Relaxed structures from a DFT study of Fe on Zn's site at the perfect screw dislocation in ZnSe (F-43m)

They can include metastable forms and reference structures, such as a clean host or a free molecule. Learned potentials proposed many of the starting structures, and made any amorphous part.

The defect in the dipole's cell (FeSe288Zn287, charge -1, net moment 3 μB), relaxed in r2SCAN:
576
Lattice="21.2817 -19.6264 2.0022 20.5827 19.6264 -2.0039 0 0 16.0278" pbc="T T T"
Se 13.776 9.366 -0.852
Zn 30.051 10.224 -0.938
Zn 13.801 6.908 -0.706
Zn 27.734 6.985 -0.657
Se 27.724 9.441 -0.709
Zn 16.096 10.176 -0.683
Se 16.085 12.627 -0.724
Se 20.755 9.39 -0.567
Zn 23.066 10.226 -0.575
Se 23.058 12.684 -0.554
Zn 18.395 13.452 -0.581
Zn 25.373 13.512 -0.622
Se 18.46 6.095 -0.517
Se 25.423 6.163 -0.487
Zn 20.769 6.935 -0.465
Se 18.376 15.901 -0.469
Zn 20.673 16.743 -0.397
Zn 18.497 3.64 -0.313
Zn 25.466 3.713 -0.264
Se 23.166 2.867 -0.215
Se 20.589 19.192 -0.136
Se 20.991 -0.428 0.097
Zn 16.358 0.351 0.075
Zn 23.286 0.425 0.126
Se 14.092 -0.506 0.172
Zn 21.042 -2.877 0.338
Se 27.965 -0.362 0.283
Zn 30.272 0.498 0.312
Se 5.659 2.917 0.303
Se 18.742 -3.726 0.379
Se 25.703 -3.644 0.43
Zn 14.107 -2.929 0.545
Zn 28.025 -2.816 0.541
Zn 35.876 3.583 0.452
Zn 7.929 3.798 0.579
Se 33.605 2.739 0.713
Se 7.961 6.226 0.709
Se 30.386 -6.925 0.78
Se 32.691 -3.641 0.815
Zn 11.799 -6.173 0.914
Se 11.799 -3.733 0.939
Zn 31.231 6.925 0.94
Se 10.288 9.405 0.938
Zn 32.704 -6.089 0.956
Se 31.221 9.388 1.029
Zn 10.307 6.95 1.051
Zn 12.61 10.216 1.116
Se 9.463 -6.943 1.167
Zn 35.001 -2.856 1.3
Se 12.683 2.731 1.321
Se 14.965 6.064 1.334
Se 28.905 6.179 1.334
Se 17.267 9.356 1.339
Zn 26.556 10.254 1.31
Zn 14.912 13.454 1.261
Zn 7.1 -2.859 1.425
Se 24.24 9.428 1.425
Zn 19.579 10.189 1.428
Se 19.571 12.644 1.425
Se 26.553 12.714 1.36
Se 4.771 -3.652 1.529
Zn 14.986 3.594 1.534
Zn 17.279 6.899 1.46
Zn 24.254 6.971 1.512
Zn 21.88 13.481 1.458
Se 34.97 -0.437 1.557
Zn 28.929 3.731 1.555
Se 21.945 6.133 1.554
Se 21.857 15.936 1.588
Se 19.689 2.832 1.726
Se 6.893 -0.38 1.81
Zn 37.234 0.348 1.846
Se 26.632 2.893 1.761
Zn 21.989 3.681 1.761
Zn 2.284 0.429 1.892
Se 17.534 -0.466 2.102
Zn 12.796 0.29 2.082
Zn 19.819 0.39 2.071
Se 24.467 -0.389 2.164
Zn 26.769 0.462 2.224
Zn 9 0.631 2.237
Se 20.011 -16.802 2.258
Zn 22.297 -15.943 2.251
Zn 4.48 3.74 2.319
Se 22.281 -13.492 2.44
Se 22.218 -3.683 2.36
Zn 17.571 -2.914 2.372
Zn 24.525 -2.838 2.405
Se 37.124 2.781 2.382
Zn 17.619 -12.736 2.512
Zn 24.579 -12.639 2.5
Zn 19.926 -9.435 2.534
Se 19.927 -6.981 2.512
Zn 22.232 -6.134 2.497
Se 15.276 -3.76 2.54
Se 31.541 -0.329 2.509
Se 15.316 -13.57 2.641
Se 17.621 -10.278 2.608
Se 24.583 -10.189 2.558
Se 26.894 -6.9 2.605
Zn 15.28 -6.205 2.64
Se 29.208 -3.629 2.587
Se 9.143 3.007 2.607
Zn 26.893 -9.349 2.679
Zn 29.219 -6.084 2.749
Zn 12.967 -9.46 2.818
Zn 31.528 -2.774 2.766
Zn 32.427 3.656 2.785
Se 12.964 -7.008 2.887
Se 32.401 6.111 2.905
Se 33.872 -6.957 2.998
Zn 10.649 -2.853 2.97
Se 11.475 6.096 3.103
Zn 30.052 10.225 3.068
Zn 8.297 -6.101 3.208
Se 10.78 -0.452 3.23
Zn 11.527 3.636 3.224
Se 13.775 9.366 3.152
Se 36.18 -3.729 3.316
Zn 13.801 6.908 3.299
Zn 27.733 6.989 3.349
Se 27.724 9.444 3.298
Zn 16.096 10.174 3.322
Se 16.086 12.625 3.279
Se 8.303 -3.635 3.371
Se 20.755 9.39 3.439
Zn 23.067 10.226 3.431
Zn 18.396 13.449 3.426
Zn 25.373 13.512 3.385
Zn 38.48 -2.911 3.542
Se 18.46 6.095 3.489
Se 25.422 6.166 3.52
Zn 20.769 6.935 3.542
Se 23.059 12.684 3.453
Se 18.378 15.899 3.537
Zn 3.579 -2.854 3.564
Zn 33.777 0.391 3.565
Se 16.198 2.787 3.595
Se 30.121 2.92 3.563
Zn 20.676 16.742 3.61
Zn 18.497 3.641 3.693
Zn 25.463 3.715 3.742
Se 38.429 -0.47 3.823
Se 23.164 2.868 3.792
Se 3.457 -0.401 3.864
Zn 40.705 0.387 3.899
Zn 5.715 0.494 3.863
Se 20.594 19.19 3.876
Se 20.993 -0.426 4.103
Zn 16.358 0.351 4.081
Zn 23.288 0.427 4.131
Se 23.481 -16.756 4.233
Se 14.091 -0.506 4.179
Zn 18.825 -15.99 4.298
Zn 21.043 -2.875 4.345
Se 27.951 -0.362 4.289
Zn 30.23 0.52 4.313
Se 5.659 2.917 4.31
Se 18.743 -3.724 4.385
Se 25.706 -3.642 4.437
Zn 35.898 3.578 4.432
Se 18.805 -13.535 4.493
Se 25.758 -13.443 4.504
Zn 21.104 -12.688 4.455
Se 21.103 -10.234 4.533
Se 23.408 -6.935 4.513
Zn 18.755 -6.175 4.515
Zn 16.45 -9.468 4.627
Zn 23.408 -9.387 4.555
Se 16.45 -7.015 4.633
Zn 25.719 -6.094 4.587
Zn 14.107 -2.929 4.552
Zn 28.027 -2.819 4.551
Zn 7.929 3.797 4.586
Zn 14.146 -12.741 4.677
Zn 28.061 -12.601 4.695
Se 28.067 -10.158 4.703
Se 33.61 2.721 4.663
Se 7.96 6.225 4.716
Se 14.136 -10.282 4.795
Se 30.385 -6.926 4.787
Se 32.693 -3.656 4.835
Zn 30.399 -9.379 4.908
Zn 11.799 -6.173 4.921
Se 11.799 -3.732 4.946
Se 10.287 9.403 4.945
Zn 32.706 -6.107 4.965
Zn 31.222 6.937 4.951
Se 31.219 9.396 5.04
Zn 10.306 6.947 5.058
Zn 12.61 10.208 5.124
Se 9.463 -6.942 5.174
Zn 35.011 -2.908 5.309
Se 12.683 2.731 5.327
Se 14.965 6.063 5.34
Se 28.9 6.185 5.343
Se 17.266 9.355 5.345
Zn 26.556 10.255 5.318
Zn 14.915 13.44 5.268
Zn 7.1 -2.859 5.432
Se 24.24 9.428 5.432
Zn 19.579 10.188 5.435
Se 19.571 12.643 5.432
Se 26.553 12.714 5.367
Se 4.771 -3.652 5.536
Zn 14.986 3.594 5.54
Zn 17.279 6.898 5.467
Zn 24.252 6.972 5.518
Zn 21.88 13.479 5.466
Se 34.972 -0.478 5.59
Zn 28.923 3.738 5.557
Se 21.944 6.133 5.561
Se 21.857 15.935 5.596
Se 19.687 2.832 5.733
Se 6.892 -0.38 5.818
Zn 37.249 0.349 5.847
Se 26.629 2.895 5.767
Zn 21.987 3.681 5.768
Zn 2.289 0.428 5.901
Se 17.533 -0.466 6.109
Zn 12.796 0.29 6.089
Zn 19.818 0.39 6.077
Se 24.464 -0.388 6.171
Zn 26.765 0.466 6.237
Zn 9 0.63 6.245
Se 20.019 -16.8 6.267
Zn 22.305 -15.94 6.26
Zn 4.481 3.739 6.328
Se 22.283 -13.491 6.448
Se 22.217 -3.683 6.367
Zn 17.57 -2.913 6.379
Zn 24.524 -2.838 6.412
Se 37.117 2.775 6.381
Zn 17.619 -12.739 6.518
Zn 24.582 -12.639 6.508
Zn 19.925 -9.436 6.541
Se 19.926 -6.982 6.519
Zn 22.232 -6.135 6.504
Se 15.276 -3.759 6.547
Se 31.528 -0.339 6.532
Se 15.314 -13.578 6.643
Se 17.62 -10.281 6.615
Se 24.583 -10.189 6.565
Se 26.894 -6.9 6.613
Zn 15.28 -6.204 6.647
Se 29.207 -3.632 6.597
Se 9.142 3.006 6.615
Zn 26.894 -9.35 6.686
Zn 12.967 -9.457 6.827
Zn 29.219 -6.087 6.757
Zn 31.529 -2.784 6.786
Zn 32.393 3.638 6.819
Se 12.964 -7.006 6.895
Se 32.4 6.092 6.901
Se 33.873 -6.965 7.007
Zn 10.649 -2.853 6.978
Se 11.474 6.094 7.11
Zn 30.049 10.228 7.079
Zn 8.297 -6.101 7.215
Se 10.78 -0.452 7.237
Zn 11.526 3.634 7.232
Se 13.776 9.362 7.16
Se 36.186 -3.743 7.326
Zn 13.801 6.904 7.307
Se 27.722 9.445 7.306
Zn 16.097 10.169 7.33
Se 16.087 12.62 7.288
Se 8.304 -3.635 7.378
Zn 27.728 6.991 7.359
Se 20.754 9.389 7.447
Zn 23.066 10.226 7.439
Zn 18.397 13.447 7.433
Zn 25.373 13.512 7.393
Zn 38.485 -2.917 7.549
Se 18.46 6.095 7.497
Se 25.419 6.166 7.527
Zn 20.769 6.934 7.55
Se 23.058 12.683 7.46
Se 18.377 15.897 7.546
Zn 3.579 -2.855 7.571
Zn 33.729 0.381 7.588
Se 16.198 2.787 7.602
Se 30.103 2.899 7.565
Zn 20.675 16.741 7.618
Zn 18.497 3.64 7.701
Zn 25.459 3.716 7.75
Se 38.425 -0.475 7.829
Se 23.161 2.868 7.798
Se 3.458 -0.402 7.874
Zn 40.702 0.384 7.907
Zn 5.715 0.493 7.872
Se 20.589 19.188 7.885
Se 20.988 -0.428 8.109
Zn 16.358 0.351 8.089
Zn 23.282 0.426 8.137
Se 23.482 -16.757 8.243
Se 14.092 -0.506 8.186
Zn 18.823 -15.994 8.303
Se 27.946 -0.366 8.296
Se 5.658 2.916 8.319
Se 18.741 -3.726 8.392
Se 25.701 -3.645 8.444
Zn 21.041 -2.877 8.351
Zn 30.234 0.499 8.363
Zn 35.896 3.57 8.44
Se 18.802 -13.54 8.499
Se 25.758 -13.444 8.512
Zn 21.102 -12.691 8.462
Se 21.1 -10.237 8.54
Se 23.406 -6.938 8.52
Zn 18.753 -6.178 8.521
Zn 16.448 -9.472 8.633
Zn 23.406 -9.39 8.562
Se 16.449 -7.019 8.64
Zn 25.717 -6.096 8.594
Zn 14.107 -2.929 8.559
Zn 28.022 -2.822 8.56
Zn 7.928 3.796 8.594
Zn 14.146 -12.751 8.681
Zn 28.06 -12.603 8.702
Se 28.066 -10.16 8.71
Se 33.61 2.706 8.663
Se 7.959 6.224 8.724
Se 14.133 -10.291 8.801
Se 30.383 -6.93 8.795
Se 32.693 -3.667 8.844
Zn 30.398 -9.384 8.916
Zn 11.799 -6.172 8.929
Zn 32.704 -6.117 8.975
Se 11.799 -3.732 8.954
Zn 31.221 6.926 8.954
Se 10.286 9.399 8.952
Se 31.219 9.386 9.045
Zn 10.306 6.945 9.065
Zn 12.61 10.203 9.131
Se 9.462 -6.94 9.183
Zn 35.01 -2.919 9.315
Se 12.683 2.73 9.335
Se 14.964 6.063 9.348
Se 28.899 6.178 9.348
Zn 26.554 10.256 9.327
Zn 14.914 13.437 9.276
Zn 7.1 -2.86 9.439
Se 17.265 9.355 9.355
Se 24.239 9.428 9.44
Zn 19.578 10.188 9.443
Se 19.57 12.643 9.44
Se 26.552 12.715 9.375
Se 4.771 -3.652 9.543
Zn 14.986 3.594 9.548
Zn 17.278 6.898 9.475
Zn 24.252 6.972 9.528
Zn 21.879 13.479 9.473
Se 34.964 -0.491 9.574
Zn 28.919 3.731 9.568
Se 21.944 6.132 9.569
Se 21.856 15.935 9.604
Se 19.688 2.831 9.741
Se 6.893 -0.381 9.825
Se 26.623 2.891 9.772
Zn 21.988 3.68 9.777
Zn 37.239 0.344 9.854
Zn 2.284 0.427 9.909
Se 17.533 -0.467 10.116
Zn 12.796 0.29 10.096
Zn 19.818 0.389 10.086
Se 24.456 -0.392 10.176
Zn 26.755 0.461 10.242
Se 20.012 -16.803 10.275
Zn 22.3 -15.943 10.268
Zn 9.001 0.63 10.252
Zn 4.477 3.737 10.335
Se 22.213 -3.686 10.373
Zn 17.57 -2.915 10.386
Zn 24.519 -2.841 10.419
Se 37.107 2.769 10.391
Se 22.28 -13.493 10.455
Zn 17.615 -12.744 10.525
Zn 24.579 -12.641 10.515
Zn 19.922 -9.44 10.548
Se 19.923 -6.985 10.526
Zn 22.229 -6.138 10.511
Se 31.514 -0.345 10.532
Se 15.31 -13.586 10.649
Se 17.617 -10.285 10.621
Se 24.58 -10.192 10.572
Se 26.891 -6.904 10.62
Se 15.276 -3.761 10.554
Se 29.201 -3.637 10.603
Se 9.143 3.006 10.622
Zn 26.891 -9.353 10.694
Zn 15.279 -6.207 10.654
Zn 12.966 -9.463 10.833
Zn 29.216 -6.091 10.765
Zn 31.523 -2.79 10.792
Se 12.963 -7.011 10.902
Zn 32.373 3.633 10.863
Se 32.398 6.086 10.907
Se 33.872 -6.972 11.015
Zn 10.649 -2.853 10.985
Se 11.475 6.095 11.118
Zn 30.051 10.222 11.085
Zn 8.296 -6.101 11.224
Se 10.78 -0.452 11.245
Zn 11.527 3.634 11.239
Se 13.775 9.364 11.17
Se 36.183 -3.748 11.332
Zn 13.801 6.906 11.315
Se 27.723 9.442 11.313
Zn 16.095 10.174 11.339
Se 16.083 12.625 11.3
Se 8.303 -3.635 11.386
Zn 27.73 6.988 11.366
Zn 23.066 10.226 11.447
Zn 18.394 13.449 11.441
Zn 25.372 13.512 11.4
Se 18.46 6.095 11.504
Se 25.421 6.163 11.535
Se 20.754 9.389 11.454
Se 23.058 12.683 11.468
Zn 3.578 -2.856 11.579
Zn 38.479 -2.914 11.556
Zn 33.735 0.331 11.609
Se 16.198 2.787 11.61
Se 30.091 2.872 11.567
Zn 20.769 6.934 11.557
Se 18.374 15.899 11.553
Zn 20.672 16.741 11.624
Zn 18.497 3.64 11.708
Se 38.411 -0.476 11.839
Se 23.163 2.866 11.807
Zn 25.463 3.712 11.76
Se 3.458 -0.402 11.88
Zn 40.689 0.382 11.914
Zn 5.715 0.493 11.878
Se 20.589 19.189 11.887
Se 20.99 -0.429 12.118
Zn 16.358 0.35 12.096
Zn 23.286 0.424 12.148
Se 14.092 -0.507 12.193
Se 23.478 -16.759 12.251
Zn 18.814 -15.999 12.312
Se 27.931 -0.373 12.293
Se 5.658 2.916 12.325
Se 18.741 -3.727 12.399
Se 25.694 -3.651 12.45
Zn 21.041 -2.878 12.359
Zn 30.235 0.457 12.404
Se 18.797 -13.544 12.507
Se 25.755 -13.446 12.519
Zn 21.098 -12.694 12.469
Se 21.097 -10.24 12.547
Se 23.402 -6.941 12.526
Zn 18.752 -6.179 12.529
Zn 35.884 3.566 12.46
Zn 16.446 -9.475 12.641
Zn 23.403 -9.393 12.569
Se 16.448 -7.022 12.647
Zn 25.713 -6.1 12.601
Zn 14.107 -2.93 12.566
Zn 28.013 -2.825 12.565
Zn 7.928 3.796 12.601
Zn 14.145 -12.757 12.69
Zn 28.058 -12.605 12.709
Se 28.064 -10.162 12.717
Se 33.605 2.692 12.685
Se 7.96 6.225 12.731
Se 14.132 -10.296 12.807
Se 30.38 -6.935 12.802
Se 32.691 -3.676 12.843
Zn 30.397 -9.386 12.923
Zn 11.799 -6.174 12.935
Zn 32.702 -6.12 12.98
Se 11.799 -3.734 12.96
Zn 31.226 6.922 12.966
Se 10.287 9.402 12.96
Zn 10.306 6.948 13.073
Se 31.221 9.384 13.051
Zn 12.609 10.212 13.14
Se 9.463 -6.944 13.189
Zn 35.008 -2.904 13.317
Se 12.683 2.73 13.342
Zn 26.555 10.254 13.333
Zn 14.911 13.454 13.286
Zn 7.099 -2.859 13.447
Se 14.965 6.064 13.355
Se 28.902 6.175 13.354
Se 17.266 9.356 13.362
Se 24.24 9.427 13.446
Zn 19.578 10.189 13.449
Se 19.57 12.644 13.447
Se 26.552 12.714 13.382
Zn 17.279 6.899 13.482
Zn 24.253 6.971 13.534
Zn 21.879 13.48 13.48
Se 4.771 -3.652 13.551
Se 34.927 -0.502 13.605
Zn 14.986 3.594 13.555
Zn 28.927 3.727 13.567
Se 21.945 6.132 13.575
Se 21.856 15.936 13.61
Se 19.689 2.831 13.748
Se 6.893 -0.38 13.832
Se 26.63 2.888 13.781
Zn 21.988 3.68 13.784
Zn 37.19 0.335 13.864
Zn 2.283 0.427 13.914
Se 17.533 -0.467 14.123
Zn 12.796 0.29 14.103
Zn 19.818 0.389 14.093
Se 24.465 -0.391 14.187
Se 20.005 -16.805 14.284
Zn 22.293 -15.945 14.275
Zn 26.77 0.455 14.254
Zn 9.001 0.631 14.259
Zn 4.478 3.739 14.341
Se 22.214 -3.686 14.381
Zn 17.57 -2.915 14.393
Zn 24.521 -2.84 14.427
Se 37.094 2.767 14.41
Se 22.277 -13.495 14.461
Zn 17.613 -12.745 14.534
Zn 24.576 -12.643 14.522
Se 19.924 -6.985 14.533
Zn 22.229 -6.138 14.519
Se 31.495 -0.347 14.478
Se 17.616 -10.286 14.629
Se 24.579 -10.193 14.579
Zn 19.922 -9.44 14.556
Se 26.888 -6.907 14.626
Se 15.276 -3.761 14.561
Se 29.194 -3.643 14.605
Se 9.143 3.006 14.629
Se 15.308 -13.588 14.659
Zn 26.889 -9.354 14.701
Zn 15.279 -6.207 14.661
Zn 12.967 -9.463 14.84
Zn 29.213 -6.093 14.771
Zn 31.51 -2.772 14.771
Se 12.963 -7.011 14.908
Zn 32.405 3.609 14.869
Se 32.402 6.077 14.915
Se 33.871 -6.962 15.024
Zn 10.649 -2.853 14.991
Se 11.475 6.096 15.124
Zn 8.297 -6.102 15.229
Zn 11.527 3.635 15.246
Se 36.176 -3.731 15.348
Se 10.78 -0.452 15.251
Se 8.304 -3.635 15.392
Zn 3.578 -2.855 15.585
Zn 38.475 -2.91 15.563
Fe 33.692 0.41 15.6
Se 16.198 2.787 15.616
Se 30.103 2.899 15.579
Se 38.412 -0.471 15.836
Se 3.457 -0.401 15.885
Zn 40.689 0.384 15.916
Zn 5.715 0.494 15.885
Se 23.479 -16.758 16.255
Zn 18.799 -16.003 16.321
Se 18.797 -13.545 16.514
Se 25.757 -13.444 16.525
Zn 21.097 -12.694 16.476
Se 23.406 -6.938 16.533
Zn 18.753 -6.178 16.536
Se 21.099 -10.239 16.554
Zn 16.446 -9.473 16.648
Zn 23.405 -9.39 16.576
Zn 25.717 -6.095 16.608
Zn 14.143 -12.754 16.7
Zn 28.06 -12.601 16.716
Se 28.067 -10.158 16.724
Se 16.448 -7.019 16.653
Se 14.133 -10.292 16.814
Zn 30.4 -9.378 16.929
